VCoAl(131) in Cmcm, No. 63 was studied in DFT (r2SCAN), where its work function equals 4.7 eV.